Calculated properties

Experiment gives Sb (amorphous) a band gap of 0.1 eV. When Sb (space group Im-3m) is calculated with DFT (r2SCAN), the calculated band gap is 0.00 eV. When K3TaNb2O9 (space group Cm) (+1% biaxial strain in the (001) plane) is calculated with DFT (PBE), the calculated band gap is 2.01 eV.